DFT results

ScAlGa2Nb4O16 [P1] was studied in HSE06 (remark: doubtful: it includes the strain energy of another functional's geometry), where its energy of mixing from ScGaNb2O8 and AlGaNb2O8 in the P-1 structure equals 6.188 meV/atom.

Within LDA, a sheet of W2S2SeTe [Cm] (2 layers) is found to have a hole mass (harmonic mean over directions) of 2.163 m_e.

a monoclinic PdAu3In2(100) slab [C2/m] (thickness t = 17.8 Å) was studied in PBEsol, where its density of states within about 0.2 eV of the Fermi level equals 0.330 states/eV per atom.

a monoclinic Ca5ZnO6(010) slab [C2/m] (thickness t = 14.9 Å) was studied in HISS, where its ionization potential equals 4.59 eV.

A neutral Rh-on-Zr antisite in tetragonal ZrRhAl5 [P4/mmm] (28-atom cell, chemical potentials of the pure elements) was studied in HSE06 (remark: doubtful: it includes the strain energy of another functional's geometry), where its formation energy equals 0.76 eV.

In experiments on Ta3NiS6 (P6322), a = 5.737, c = 11.942 Å (ordered 2s-NbS2 superstructure, X-ray powder diffraction). hexagonal Ta3NiS6 [P6_322] was studied in PBEsol, where its lattice constant a equals 5.704 Å and its lattice constant c equals 11.68 Å.

Within vdW-DF2, monoclinic TiMoSe2Te2 [C2/m] is found to have a volume of 27.4 Å³ per atom.

The (010) surface of TaPt2Se3Te3 [Cm] (7.7 Å film) was studied in MACE-MPA-0 (machine-learned potential), where its surface energy equals 0.44 J/m².

Within r2SCAN, cubic ordered Li2RhAl0.25Ga0.75 [P-43m] is found to have a reflectance at 589 nm of 68.17 %, a refractive index at 589 nm of 1.664, an extinction coefficient at 589 nm of 3.717 and an extinction coefficient at 193 nm of 1.024.

GaVO4 [Cmcm] was studied in r2SCAN, where its hole mass (harmonic mean over directions) equals 1.792 m_e.

CsAcCl4 [Fd-3m] was studied in r2SCAN (remark: doubtful), where its hole mass (harmonic mean over directions) equals 3.241 m_e.

Substitutional Br on the I site (2-fold site) in a sheet of ScOI (12.5% Br doping) was studied in r2SCAN (remark: doubtful), where its electron affinity equals 3.78 eV.

Within LDA, tetragonal Ti3Ta2NbRu6 [P4mm] is found to have a density of states within about 0.4 eV of the Fermi level of 1.087 states/eV per atom.

a rhombohedral SrNiCu2(11-20) slab [R3m] (thickness t = 10.3 Å) was studied in PBEsol, where its density of states within about 0.2 eV of the Fermi level equals 0.525 states/eV per atom.

Within PBEsol, a neutral As-on-Al antisite in In3AlAs2Sb2 [Fmm2] (32-atom cell, from the pure elements) is found to have a formation energy of 1.63 eV.

a trigonal Sc3GeS2(11-20) slab [P-3m1] (thickness t = 7.4 Å) was studied in r²SCAN+SOC, where its work function equals 3.68 eV.

The (100) surface of TaWO4 [Pmn21] (5.5 Å film) was studied in r2SCAN, where its ionization potential equals 4.29 eV.

Within OFR2, a neutral Ga-on-Al antisite (site 5 of 5) in Ga2Al5PAs6 [Cm] (28-atom cell, from the pure elements) (remark: doubtful: it includes the strain energy of another functional's geometry) is found to have a formation energy of 0.32 eV.

a monoclinic CaBiO2Cl(110) slab [P2_1/m] (thickness t = 10.2 Å) was studied in sX-LDA, where its ionization potential equals 7.05 eV.

monoclinic Y2Ag2MgGa2 [C2/m] was studied in WC, where its theoretical band gap equals 0.00 eV.

Within optB86b-vdW, substitutional Ge on the C site in rock salt TaC (site fraction 1/27) (remark: doubtful: it includes the strain energy of another functional's geometry) is found to have a substitution energy of 4.29 eV.

In the lab, LaGaO3 (perovskite, Pnma) shows a density of 7.208 g/cm³ (from unit-cell volume). Within HSE06, orthorhombic LaGaO3 [Imma] is found to have a density of 7.238 g/cm³, a mean distance to the nearest neighbour of 2.058 Å, a lattice constant a of 5.480 Å, a lattice constant b of 7.765 Å, a lattice constant c of 5.534 Å and a mean distance from Ga to its 6 nearest neighbours of 1.979 Å.

A neutral H interstitial in orthorhombic TiMnO4 [Cccm] (36 atoms per supercell) was studied in r2SCAN, where its largest shift of a host atom equals 0.687 Å.

Within r2SCAN, substitutional Ni on the Au site in tetragonal LaAuAgGe2 [I-4m2] (11.1% Ni doping) is found to have a density of states within about 0.4 eV of the Fermi level of 0.289 states/eV per atom.